Computed values

| formula | symmetry | system | theory | result |
|---|---|---|---|---|
| ordered In$_{0.5}$Ga$_{0.5}$Bi (110) surface | No. 122 | 6.9 Å thick layer | r²SCAN+rVV10 | ionisation energy 4.4 eV |
| CaPtZnAl2 | I4mm | neutral Al vacancy, 25-atom cell | r²SCAN | average outward relaxation of the first-neighbor shell around the defect 0.001 Å; maximum host-atom displacement Δr$_{max}$ 0.066 Å |